First-principles data

DFT (PBEsol) run on Pb2SnTiO6 in Fm-3m finished: K0 = 176 GPa